At the DFT-LDA level, Al,Y-codoped polar orthorhombic (Pca2_1) ZrO2 with Al on 6.25% and Y on 6.25% of the cation sites and compensating vacancies on 3.12% of the O sites (zero external stress, random alloy modelled by one Zr28Al2Y2O62 SQS) (remark: a more distorted form of the stress-free polar phase is lower) shows a mean static dielectric constant at fixed strain of 24.9, an εa at fixed strain (static, long axis) of 19.9, an ε22(0), electronic plus ionic, at fixed strain of 26.7 and a polar-axis (c) static dielectric constant, strain-clamped of 28.2.

According to r²SCAN, polar orthorhombic Hf0.5Zr0.5O2 with Si substituting for 6.25% of the cations (film orientation (111), 0% biaxial strain, Hf15Zr15Si2O64 simulation cell, one quasi-random structure) (remark: not checked against measurements) has a mean static dielectric constant at fixed strain of 25.7, a static dielectric constant perpendicular to the film plane at constant strain of 26.1, a one third of the trace of the optical dielectric tensor of 4.74, an εa at fixed strain (static, long axis) of 19.3, an ε22(0), electronic plus ionic, at fixed strain of 28.7 and a polar-axis (c) static dielectric constant, strain-clamped of 29.2.

At the GGA-PBEsol level, tetragonal (P42/nmc) Hf0.5Zr0.5O2 with Ce on 6.25% of the cation sites (clamped to the polar phase's (111) plane at 0% biaxial strain, in its own lowest orientation, one quasi-random Hf15Zr15Ce2O64 cell) (remark: the same calculation in r2SCAN+rVV10 missed its lab check; functionals disagree widely) shows a mean static dielectric constant at fixed strain of 62.6, a static εzz at fixed strain, z along the film normal and the fourfold axis at about 55° to z of 65.9, an ε_min^S (static, smallest principal value) of 20.4, an intermediate principal low-frequency dielectric constant at constant strain, ionic plus electronic of 75.3 and a largest principal static εr at constant strain of 92.0.

According to GGA-PBEsol, the tetragonal polymorph of Hf0.5Zr0.5O2 (P42/nmc) (in-plane lattice fixed to the polar phase's (011) plane at -2% biaxial strain, most stable orientation of this phase, one Hf16Zr16O64 special quasirandom structure) (remark: the same calculation in r2SCAN+rVV10 missed its lab check; functionals disagree widely) has a mean static dielectric constant at fixed strain of 140.3, a static κ normal to the film at fixed strain, in-plane fourfold axis of 359.2, an ε_min^S (static, smallest principal value) of 19.1, an intermediate principal low-frequency dielectric constant at constant strain, ionic plus electronic of 42.5 and a largest principal static εr at constant strain of 359.2.

According to r2SCAN+rVV10 with PBEsol's Born charges and ε∞, an anatase cell of 8 TiO2 units with 1 La and 1 Ta occupying Ti positions (lowest-energy configuration found, relaxed to zero stress, space group P1, parent anatase axes with a ≤ b, single domain at 0 K and constant strain) (remark: this method missed its lab check; the cell is polar, so this may be a frozen ferroelectric's response) has an orientationally averaged static dielectric constant of 41.7, a static dielectric tensor component εaa of 44.3, a static εr along b of 54.2 and a static permittivity parallel to the c axis of 26.7.

At the r2SCAN+rVV10 level, P42/nmc-phase Hf0.5Zr0.5O2 whose cation sites are 6.25% Al and whose O sites are 1.56% vacant, the vacancies compensating the dopant (in-plane lattice fixed to the polar phase's (111) plane at -1% biaxial strain, most stable orientation of this phase, one Hf15Zr15Al2O63 special quasirandom structure) (remark: this method missed its lab check; the tetragonal cell is distorted, and is tetragonal only on average) shows a mean static dielectric constant at fixed strain of 36.5, a static εzz at fixed strain, z along the film normal and the fourfold axis at about 55° to z of 38.3, an ε_min^S (static, smallest principal value) of 19.3, an intermediate principal low-frequency dielectric constant at constant strain, ionic plus electronic of 44.5 and a largest principal static εr at constant strain of 45.6.

According to DFT-LDA, (In, Ta)-codoped t-ZrO2 (P42/nmc) with dopants on 6.25% and 6.25% of cation sites, respectively (zero external stress, random alloy modelled by one Zr28In2Ta2O64 SQS) (remark: the same calculation in r2SCAN+rVV10 missed its lab check) has a mean static dielectric constant at fixed strain of 49.0, an ε_min^S (static, smallest principal value) of 19.6, an intermediate principal low-frequency dielectric constant at constant strain, ionic plus electronic of 62.0 and a largest principal static εr at constant strain of 65.3.

At the HSE level, HfO2:Lu,Ta (3.12 and 3.12 cat%, respectively) in the monoclinic P21/c phase (zero external stress, random alloy modelled by one Hf30LuTaO64 SQS) shows a mean static dielectric constant at fixed strain of 17.2, an ε_min^S (static, smallest principal value) of 14.4, an intermediate principal low-frequency dielectric constant at constant strain, ionic plus electronic of 17.7 and a largest principal static εr at constant strain of 19.5.

At the DFT-LDA level, Be-alloyed rock-salt MgO containing 4 Be in place of Mg per 16 formula units (one quasi-random cell, (111) film at +1% biaxial strain, space group P1, pseudocubic axes a ≤ b ≤ c, single domain at 0 K and fixed strain) (remark: the same calculation in r2SCAN+rVV10 missed its lab check; for one orientation of the dopants; r2SCAN+rVV10 misses the rise in permittivity seen in real (Be,Mg)O films) shows an orientationally averaged static dielectric constant of 9.95, an out-of-plane ε(0) of 9.31, a static dielectric tensor component εaa of 9.64, a static εr along b of 10.0 and a static permittivity parallel to the c axis of 10.2.

According to GGA-PBEsol, polar orthorhombic Hf0.5Zr0.5O2 (space group 29) with cation-site La at 6.25% and compensating O vacancies on 1.56% of the O sublattice (zero external stress, random alloy modelled by one Hf15Zr15La2O63 SQS) has a mean static dielectric constant at fixed strain of 25.2, an εa at fixed strain (static, long axis) of 22.2, an ε22(0), electronic plus ionic, at fixed strain of 26.7 and a polar-axis (c) static dielectric constant, strain-clamped of 26.6.

According to HSE, polar orthorhombic (Pca21) HfO2 with Si on 6.25% of the cation sites, with the dopants filling adjacent cation planes in turn, normal to the polar phase's b axis (stress-free, Hf30Si2O64 cell) (remark: the polar phase is strongly distorted; linear only in small fields) has a mean static dielectric constant at fixed strain of 25.7, an εa at fixed strain (static, long axis) of 18.3, an ε22(0), electronic plus ionic, at fixed strain of 27.6 and a polar-axis (c) static dielectric constant, strain-clamped of 31.0.

According to r2SCAN+rVV10 with PBEsol's Born charges and ε∞, perovskite KNbO3 ((001) film at -2% biaxial strain, space group P4mm, pseudocubic axes a ≤ b, single domain at 0 K and fixed strain) (remark: this method missed its lab check; the cell is polar, so this may be a frozen ferroelectric's response) has an orientationally averaged static dielectric constant of 222, an out-of-plane ε(0) of 14.4, a static dielectric tensor component εaa of 324, a static εr along b of 327 and a static permittivity parallel to the c axis of 14.4.

At the GGA-PBEsol level, N-doped monoclinic ZrO2 (P21/c) with N on 3.12% of anion sites and charge-compensating vacancies on 1.56% of O sites (relaxed lattice, Zr32O61N2 simulation cell) shows a mean static dielectric constant at fixed strain of 20.7, an ε_min^S (static, smallest principal value) of 17.4, an intermediate principal low-frequency dielectric constant at constant strain, ionic plus electronic of 21.7 and a largest principal static εr at constant strain of 22.9.

According to r2SCAN+rVV10, the P21/c monoclinic phase of ZrO2 with Ti dopants occupying 6.25% of cation sites (in-plane lattice fixed to the polar phase's (001) plane at -3% biaxial strain, most stable orientation of this phase, one Zr30Ti2O64 special quasirandom structure) (remark: not checked against measurements) has a mean static dielectric constant at fixed strain of 19.7, a static permittivity normal to the film at fixed strain, with its long axis along the film's normal and its twofold axis in the film's plane of 16.5, a one third of the trace of the optical dielectric tensor of 5.04, an ε_min^S (static, smallest principal value) of 16.2, an intermediate principal low-frequency dielectric constant at constant strain, ionic plus electronic of 20.9 and a largest principal static εr at constant strain of 22.1.

According to DFT-LDA, tetragonal (P42/nmc) Hf0.5Zr0.5O2 with Gd on 12.5% of the cation sites and compensating vacancies on 3.12% of the O sites (clamped to the polar phase's (001) plane at +2% biaxial strain, in its own lowest orientation, one quasi-random Hf14Zr14Gd4O62 cell) (remark: the same calculation in r2SCAN+rVV10 missed its lab check; the tetragonal cell is distorted, and is tetragonal only on average) has a mean static dielectric constant at fixed strain of 31.4, a static κ normal to the film at fixed strain, in-plane fourfold axis of 29.5, an ε_min^S (static, smallest principal value) of 26.0, an intermediate principal low-frequency dielectric constant at constant strain, ionic plus electronic of 29.5 and a largest principal static εr at constant strain of 38.7.

At the r2SCAN+rVV10 level, (Ga,Sc):ZrO2, tetragonal P42/nmc, 6.25% Ga plus 6.25% Sc cation-site substitution with compensating vacancies on 3.12% of O sites (zero external stress, random alloy modelled by one Zr28Ga2Sc2O62 SQS) (remark: this method missed its lab check) shows a mean static dielectric constant at fixed strain of 30.2, an ε_min^S (static, smallest principal value) of 27.1, an intermediate principal low-frequency dielectric constant at constant strain, ionic plus electronic of 31.0 and a largest principal static εr at constant strain of 32.5.